HSE06 on r2SCAN+rVV10 geometries predicts that zinc-blende-type AlN alloyed with Si, with cation-site fractions of 6.25% Si and 2.08% compensating vacancies (zero stress, one Al44Si3N48 special quasirandom structure (SQS)) (remark: this method missed its lab check) has a calculated bandgap energy (counting any defect levels) of 2.90 eV.
PBEsol gives (In, H) co-doped rutile TiO2 (1 Ti-site In and 1 interstitial H in 8 f.u.) (stress-free P1 structure, lowest-energy arrangement identified) (remark: not checked against measurements) a calculated bandgap energy of 2.17 eV.
RPBE//rev-vdW-DF2 gives ScBr3 (space group R-3) (remark: has imaginary modes; on a k-mesh that can miss the band edges) a calculated bandgap energy of 2.97 eV. In the lab, it shows an optical gap of 3.5 eV (p to d band edge, approximate, optical absorption).
r2SCAN gives wz-GaN:Mg,Ti with 8.33% Mg and 8.33% Ti as percentages of all cation sites ((0001) film, biaxial strain ε = +2%, one quasi-random cation arrangement in a Ga40Mg4Ti4N48 cell) (remark: the same calculation in HSE06 missed its lab check) a calculated bandgap energy (counting any defect levels) of 2.12 eV.
HSE06 on r2SCAN+rVV10 geometries predicts that wurtzite AlN alloyed with B at 8.33% of cation sites, with B filling contiguous (0001) planes in turn (zero stress, Al44B4N48 supercell, homogeneous polarization switching via the layered hexagonal phase) has a calculated bandgap energy (at the transition state) of 4.20 eV.
HSE06 on r2SCAN+rVV10 geometries predicts that perovskite-type NaTaO3 (epitaxial (001) film, in-plane biaxial strain of -2%, orthorhombic Pnma) (remark: not checked against measurements) has a calculated bandgap energy of 4.26 eV.
HSE06 on r2SCAN+rVV10 geometries gives rutile-structured TiO2 with 2 aluminum substituted for titanium and 1 missing oxygen atom per 16 formula units (lowest-energy configuration found, (101) film under +1% biaxial strain, space group P1) (remark: not checked against measurements; the rutile cell can't hold a distortion that may lower it; for one orientation of the dopants) a calculated bandgap energy of 3.52 eV.
LDA predicts that wurtzite AlN with Mg on 16.7% of the cation sites and Ta on 8.33% of the cation sites ((0001) film at -3% biaxial strain, one quasi-random Al36Mg8Ta4N48 cell) (remark: the same calculation in HSE06 missed its lab check) has a calculated bandgap energy (counting any defect levels) of 1.64 eV.
r2SCAN+rVV10//rev-vdW-DF2 gives MoCl5 (space group P-1) (remark: has imaginary modes; open d shells are described poorly without a U; on a k-mesh that can miss the band edges) a calculated bandgap energy of 0.14 eV.
r2SCAN gives monoclinic (P21/c) HfO2 with Al on 6.25% of the cation sites and compensating vacancies on 1.56% of the O sites (clamped to the polar phase's (001) plane at -3% biaxial strain, in its own lowest orientation, one quasi-random Hf30Al2O63 cell) (remark: not checked against measurements) a calculated bandgap energy (counting any defect levels) of 4.37 eV.
LDA gives antipolar orthorhombic Pbca ZrO2 with an iron cation fraction of 12.5% and a compensating oxygen-vacancy concentration of 3.12% of O sites (zero stress, one Zr28Fe4O62 special quasirandom structure (SQS)) (remark: not checked against measurements) a calculated bandgap energy (counting any defect levels) of 0.61 eV.
HSE06 on r2SCAN+rVV10 geometries predicts that ZB AlN containing 16.7% erbium (cation basis) (zero stress, one Al40Er8N48 special quasirandom structure (SQS)) (remark: this method missed its lab check; 4f levels left out) has a calculated bandgap energy (counting any defect levels) of 4.11 eV.
PBEsol gives P42/nmc ZrO2 containing 6.25 cation% Al, 6.25 cation% Ga and compensating vacancies on 3.12% of O sites (zero stress, one Zr28Al2Ga2O62 special quasirandom structure (SQS)) (remark: not checked against measurements; the tetragonal cell is distorted, and is tetragonal only on average) a calculated bandgap energy (counting any defect levels) of 3.66 eV.
HSE06 predicts that P21/c Hf0.5Zr0.5O2 with 3.12% of the cations replaced by Y and 3.12% by Ta (zero stress, one Hf15Zr15YTaO64 special quasirandom structure (SQS)) (remark: not checked against measurements) has a calculated bandgap energy (counting any defect levels) of 5.22 eV.
HSE06 predicts that monoclinic (P21/c) ZrO2 with Sr on 6.25% of the cation sites and compensating vacancies on 3.12% of the O sites (stress-free, one quasi-random Zr30Sr2O62 cell) (remark: not checked against measurements) has a calculated bandgap energy (counting any defect levels) of 4.99 eV.
LDA predicts that Pca2₁ HfO2 (epitaxial constraint: polar phase (111), biaxial strain -3%, orientation chosen by lowest energy for this phase) (remark: not checked against measurements) has a calculated bandgap energy of 4.31 eV.